According to HSE06, Pt on Al's site in Al4Sb3As [P-43m] (an ordered alloy) has a Pt–As nearest-neighbour bond length for charge +1 of 2.44 Å and an off-centre displacement of the Pt atom at charge +1 of 0.26 Å.